Simulation summary

With RPBE//r²SCAN+rVV10, we obtain for the reaction O(surface) + H2S(g) → S(surface) + H2O(g) on initially bare anatase TiO$_2$(001) after replacing 7.0 O per nm² with S (lateral cell area of 1.28 nm²) (remark: not checked against measurements; the starting surface has a lower form) a mean ΔE$_{rxn}$ from 5.5 nm⁻² up to this coverage of 0.47 eV.

Calculations on adsorbed CH$_3$CHO on Al-terminated NiAl(100) with rev-vdW-DF2 yield a ΔZPE of adsorption of 0.05 eV, a total net Bader charge summed over the adsorbate atoms of -1.64 e, a ΔΦ$_{ads}$ at an area of 1.0 nm² per adsorbate of -0.25 eV and an upper end of the adsorbate's harmonic vibrational spectrum of 2991 cm-1.

With r²SCAN on HSE06 geometries, we obtain for Ca on Al's site next to a vacancy of O in alpha-Al2O3 in R-3c (charge +2, spin 1/2, about C1 symmetry, nucleus: O with 4 Al at 1.86 to 2.00 Å, 2.61 Å from the atom with the most spin) an e²qQ/h for ¹⁷O of 2.21 MHz and a N↑ − N↓ in the atom's Voronoi cell of 0.033 electrons.

With r²SCAN+rVV10, we obtain for the reaction Si-F + H2S → Si-SH + HF of one molecule with one Si-F bond in fluorosilicate glass (SiOF) with 7 atomic percent fluorine (model composition Si$_{36}$F$_8$O$_{68}$) (at one 1.58 Å bond picked as typical, with the attacked Si bonded to F at 1.58, O at 1.61, O at 1.61 and O at 1.61 Å, and the leaving F to 1 Si, with the molecule beside it, before it reacts) (remark: the glass is a bond-switching model) a q$_{Bader}$(attacked Si) of 3.26 e, a q$_{Bader}$(leaving F) of -0.86 e, a Bader charge on the S atom of the molecule of 0.09 e and a QTAIM charge of the transferred H atom of -0.02 e.